DFT results

At the rev-vdW-DF2 level, an antiparallel HfS$_2$ homobilayer with the stacking sequence AbC AcB (under a vertical pressure of 1 GPa, sites lettered from the bottom, anions in capitals) (remark: not checked against measurements) shows a VBM relative to the vacuum level above of -6.458 eV and a CB edge position vs. top vacuum level of -5.343 eV.
According to transition-state theory on rev-vdW-DF2//r2SCAN+rVV10, the reaction Ru(PhEt)(Et-chd·H)* + H2 → RuH(PhEt)(Et-chd·H)* + H* (with that H on an atom that held the fragment) on noncrystalline TiO$_2$ having OH at an areal density of 4.1 per nm², plus the surface species produced by O-H* + Ru(PhEt)(Et-chd) → O-Ru(PhEt)(Et-chd·H)* (1.46 nm² cell, gas at 10 Pa) (remark: not checked against measurements; a by-product's leaving isn't counted; a lower path may exist; a product has no bond to the surface, and might desorb; one patch of a glass that a learned potential made; other bonds change too; the precursor's own reaction is doubtful; the product can fall back, so it assumes a further step that takes 1 s; with estimated vibrations) has a log10 of the site-normalised net rate (s⁻¹) at 150 °C, parallel reactions not considered of -10.6, a log10 of the site-normalised net rate (s⁻¹) at 250 °C, parallel reactions not considered of -9.4, a log10 of the site-normalised net rate (s⁻¹) at 350 °C, parallel reactions not considered of -9.5 and a log10 of the site-normalised net rate (s⁻¹) at 450 °C, parallel reactions not considered of -9.6.
According to ωB97M-V//ωB97X-D3(BJ), AsOCl⁻ formation by electron attachment to gas-phase AsOCl$_2$ with loss of a neutral chlorine atom (remark: not checked against measurements) has a thermochemical threshold E$_{th}$(0 K) of -0.46 eV.
According to PBEsol, a single Ru adatom on Ru(0001) with Co in a quarter of its top layer (remark: not checked against measurements; the added element's arrangement is assumed) has a hopping diffusion barrier E$_{hop}$ along the lowest-barrier direction of 0.646 eV.
According to r2SCAN+rVV10, a shorted capacitor of tetragonal (P4mm) BaTiO3 (001) between RuO2-ended SrRuO3(001) electrodes (21 cation planes thick, ending in BaO, cubic perovskite SrRuO3 strained to fit the film, abrupt single-domain model) (remark: not checked against measurements) has a lowest eigenvalue of the in-plane strain tensor of the electrode matched to the film (tension positive) of 1.2 % and an algebraically larger principal strain of the electrode made commensurate with the film (compression negative) of 1.2 %.
At the PBEsol + defect scattering theory level, $\mathrm{Zr_{i}}$ in Zr-Al compound Zr$_3$Al (Pm-3m) (remark: not checked against measurements; a host atom left its site as it relaxed) shows a dρ_0/dc (c → 0) of 61.4 μΩ cm per at.%.
At the HSE06 level, $\mathrm{Ni_{i}}$ in cassiterite (SnO$_2$) (remark: this charge state isn't settled) shows a minimum Ni–O interatomic distance in charge state +3 of 1.79 Å and a minimum Ni–O interatomic distance in charge state +2 of 1.91 Å.
At the HSE06-D3(BJ)//r2SCAN+rVV10 with a CCSD(T) cluster correction level, the etch step (*N)2(*NH)SiCl + HF(g) → (*N)2(*NH)SiF + HCl(g) (HF replacing Cl) on β-Si3N4(0001) with 6.0 Cl and 6.0 NH per nm² (1.50 nm² cell) (remark: r2SCAN+rVV10 missed its lab check on barriers) shows a ΔE‡ relative to the adsorbed reactants of 1.96 eV, a relative TS energy (separated reactants = 0) of 1.83 eV and a ΔE‡_rev (adsorbed products → TS) of 2.61 eV.